{"formula": "Cl2KNa", "sg": "Cmcm", "xc": "r2SCAN meta-GGA", "hole mass (harmonic mean over directions) [m_e]": 4.569}
{"formula": "Na3LiO2", "sg": "Pn-3m", "xc": "DFT (PBE)", "remark": "doubtful", "hole mass (harmonic mean over directions) [m_e]": 1.503}
{"formula": "Cu3In2O6Sc", "sg": "C2/m", "xc": "DFT (PBEsol)", "remark": "doubtful", "hole mass (harmonic mean over directions) [m_e]": 2.953}
{"formula": "PbSe", "sg": "Cmcm", "case": "isolated sheet, 2L", "xc": "rev-vdW-DF2", "remark": "doubtful", "hole mass (harmonic mean over directions) [m_e]": 0.138}
{"formula": "CdZn5Te3Se3", "sg": "Cm", "xc": "DFT-LDA", "hole mass (harmonic mean over directions) [m_e]": 0.208}
{"formula": "Al2GaInO6", "sg": "Cm", "xc": "DFT (PBE)", "remark": "doubtful", "hole mass (harmonic mean over directions) [m_e]": 3.599}
{"formula": "FeOCl-type BrNZr", "case": "isolated sheet, 1-layer", "xc": "DFT-LDA", "hole mass (harmonic mean over directions) [m_e]": 0.474}
{"formula": "Ge4NbO16Sc2Ta", "sg": "C2", "xc": "DFT (PBE)", "remark": "doubtful", "hole mass (harmonic mean over directions) [m_e]": 2.844}
{"formula": "YNbO4", "sg": "P21", "xc": "DFT (PBEsol)", "hole mass (harmonic mean over directions) [m_e]": 1.729}
{"formula": "HfPt2S6", "sg": "P-31m", "case": "isolated sheet, 1-layer", "xc": "PBE+D3(BJ)", "hole mass (harmonic mean over directions) [m_e]": 2.439}
{"formula": "BiI6Sb", "sg": "R3", "xc": "PBEsol+D3", "hole mass (harmonic mean over directions) [m_e]": 1.373}
{"formula": "Cs2I6PbSn", "sg": "Pmn21", "xc": "DFT (PBE)", "remark": "doubtful", "hole mass (harmonic mean over directions) [m_e]": 1.247}
{"formula": "Al4As4GaSb", "sg": "R3m", "xc": "DFT (PBEsol)", "hole mass (harmonic mean over directions) [m_e]": 0.189}
{"formula": "AlInS3", "sg": "R3c", "xc": "DFT (PBE)", "hole mass (harmonic mean over directions) [m_e]": 0.689}
{"formula": "ScInAl2O6", "sg": "R3", "xc": "DFT (PBE)", "hole mass (harmonic mean over directions) [m_e]": 2.115, "shear modulus (Hill average) [GPa]": 95.26, "Young's modulus (Hill average) [GPa]": 241.6, "highest zone-centre vibration of the computed cell [cm⁻¹]": 665.5, "energy of mixing from ScAlO3 and InAlO3 in the R3c structure [meV/atom]": 4.529, "Poisson's ratio (Hill average)": 0.268}
{"formula": "Al3O6Sc", "sg": "R3", "xc": "DFT (PBEsol)", "remark": "doubtful", "hole mass (harmonic mean over directions) [m_e]": 1.055}